{"formula": "HgZn3Se2Te2", "sg": "R3m", "case": "+1% uniaxial strain along [1-100]", "xc": "r²SCAN+D3(BJ)", "volume [Å³/atom]": 26.8}
{"formula": "HfNbC2", "sg": "P-6m2, #187", "xc": "HSE06", "lowest optical phonon at the zone centre (negative if imaginary) [cm⁻¹]": 210.7}